* gas-phase reaction Zn(nacnac)2 → Zn(nacnac) + nacnac, nacnac: N,N'-dimethyl-2,4-pentanediiminato: r²SCAN-D4//PBE0-D3(BJ) (remark: not checked against measurements) bond dissociation enthalpy at 298 K 388.5 kJ/mol
* gas-phase reaction SnCl2(NHMe2) → SnCl2 + HNMe2: ωB97M(2)//PBE0-D3(BJ) (remark: not checked against measurements) bond dissociation enthalpy at 298 K 114.5 kJ/mol
* the gas-phase reaction AlCl(OH)2 → Al(OH)2 + Cl: ωB97M(2)//PBE0-D3(BJ) (remark: not checked against measurements) bond dissociation enthalpy at 298 K 493.2 kJ/mol
* gas-phase reaction SnEt2 → SnEt + Et: ωB97M(2)//PBE0-D3(BJ) bond dissociation enthalpy at 298 K 216.8 kJ/mol
* gas-phase reaction SeBr → Se + Br: ωB97M(2)//PBE0-D3(BJ) bond dissociation enthalpy at 298 K 222.8 kJ/mol
* gas-phase reaction Pt(PF3)2 → Pt(PF3) + PF3: PBE0-D3(BJ) (remark: not checked against measurements) bond dissociation enthalpy at 298 K 185.2 kJ/mol, reaction entropy at 298 K and 1 bar 146 J/(mol K)
* gas-phase reaction TeCl(NEtMe) → TeCl + NEtMe: ωB97M(2)//PBE0-D3(BJ) (remark: not checked against measurements; spin-orbit coupling is treated only roughly) bond dissociation enthalpy at 298 K 202.9 kJ/mol
* gas-phase reaction SiCpH3 → SiH3 + Cp: CCSD(T)//PBE0-D3(BJ) (remark: not checked against measurements) bond dissociation enthalpy at 298 K 297.5 kJ/mol
* gas-phase reaction ScCp2(NHMe) → ScCp2 + NHMe: ωB97M(2)//PBE0-D3(BJ) (remark: not checked against measurements) bond dissociation enthalpy at 298 K 371.3 kJ/mol
* gas-phase reaction NbF4(OH) → NbF4 + OH: r²SCAN-D4//PBE0-D3(BJ) (remark: not checked against measurements) bond dissociation enthalpy at 298 K 429.0 kJ/mol
* gas-phase reaction BF3(AsH3) → BF3 + AsH3: ωB97M(2)//PBE0-D3(BJ) (remark: this method missed its lab check; a ligand is only loosely held) bond dissociation enthalpy at 298 K 6.4 kJ/mol
* the gas-phase reaction SnMe3(Me-amd) → SnMe3 + Me-amd, Me-amd: N,N'-dimethylacetamidinato: ωB97M(2)//PBE0-D3(BJ) (remark: not checked against measurements) bond dissociation enthalpy at 298 K 314.7 kJ/mol
* the gas-phase reaction Nb(tBu)F4 → NbF4 + tBu: r²SCAN-D4//PBE0-D3(BJ) (remark: not checked against measurements) bond dissociation enthalpy at 298 K 190.7 kJ/mol
* gas-phase reaction Zn(tBu)2 → Zn(tBu) + tBu: PBE0-D3(BJ) (remark: the same calculation in ωB97M-V missed its lab check) bond dissociation enthalpy at 298 K 211.7 kJ/mol, reaction entropy at 298 K and 1 bar 197 J/(mol K)
* the gas-phase reaction HfCp2H2 → HfCp2H + H: r²SCAN-D4//PBE0-D3(BJ) (remark: not checked against measurements) bond dissociation enthalpy at 298 K 301.5 kJ/mol
* gas-phase reaction AuMe(PMe3) → AuMe + PMe3: r²SCAN-D4//PBE0-D3(BJ) (remark: this method missed its lab check) bond dissociation enthalpy at 298 K 198.1 kJ/mol
* gas-phase reaction AuMe(CO) → AuMe + CO: PBE0-D3(BJ) (remark: this method missed its lab check) bond dissociation enthalpy at 298 K 151.1 kJ/mol, reaction entropy at 298 K and 1 bar 145 J/(mol K)
* gas-phase reaction GeH3(OtBu) → GeH2(OtBu) + H: CCSD(T)//PBE0-D3(BJ) bond dissociation enthalpy at 298 K 350.0 kJ/mol
* gas-phase reaction GaH2F → GaH2 + F: ωB97M-V//PBE0-D3(BJ) (remark: not checked against measurements) bond dissociation enthalpy at 298 K 550.9 kJ/mol, reaction free energy at 298 K and 1 bar 512 kJ/mol, reaction free energy at 500 K and 1 bar 485 kJ/mol, reaction free energy at 700 K and 1 bar 458 kJ/mol
* gas-phase reaction SbCl3(C2H4) → SbCl3 + C2H4: r²SCAN-D4//PBE0-D3(BJ) (remark: not checked against measurements; a ligand is only loosely held) bond dissociation enthalpy at 298 K 14.0 kJ/mol
* the gas-phase reaction Ge(NH2)(NMe2)3 → Ge(NH2)(NMe2)2 + NMe2: ωB97M(2)//PBE0-D3(BJ) (remark: not checked against measurements) bond dissociation enthalpy at 298 K 316.0 kJ/mol
* the gas-phase reaction Ti(NMe2)3 → Ti(NMe2)2 + NMe2: ωB97M(2)//PBE0-D3(BJ) (remark: not checked against measurements) bond dissociation enthalpy at 298 K 357.2 kJ/mol
* the gas-phase reaction RhCp(CO)(NCMe) → RhCp(CO) + MeCN, NCMe: acetonitrile: PBE0-D3(BJ) (remark: not checked against measurements; a ground state's spin is unsure) bond dissociation enthalpy at 298 K 136.7 kJ/mol, reaction entropy at 298 K and 1 bar 143 J/(mol K)
* the gas-phase reaction ZrCl3(NEtMe) → ZrCl2(NEtMe) + Cl: r²SCAN-D4//PBE0-D3(BJ) (remark: not checked against measurements) bond dissociation enthalpy at 298 K 489.9 kJ/mol